With ωB97X-D3(BJ), we obtain for the TS of the protolysis TiClI$_{3}$(g) + HCl(g) → TiCl$_{2}$I$_{2}$(g) + HI(g) (singlet PES) a magnitude of the imaginary vibrational frequency of 588 cm^-1 and a total Hirshfeld charge of the reactant 1 fragment of -0.01 e.